Computed values

## amorphous In2O3 (a-In2O3), In atom (bonded to 6 O; 3.67 Å from the defect) at interstitial H (charge -1; as H on metal; nearest metals In at 1.7 Å, In at 2.2 Å, In at 2.6 Å, In at 2.8 Å and In at 2.9 Å)
LAK on r2SCAN geometries results
remark: such values missed their lab check, which had only other elements; a learned potential made the glass; usually not the lowest form at this charge
¹¹⁵In quadrupolar coupling constant C_Q: 112 MHz